Cs2Ag2HfSe2S2 (C2) by rev-vdW-DF2 → mixing enthalpy with respect to C222 Cs2Ag2HfSe4 and C222 Cs2Ag2HfS4 1.545 meV per atom
Cs2Ag2HfSe3S (P1) by LDA (remark: doubtful: it includes the strain energy of another functional's geometry) → mixing enthalpy with respect to C222 Cs2Ag2HfSe4 and C222 Cs2Ag2HfS4 1.098 meV per atom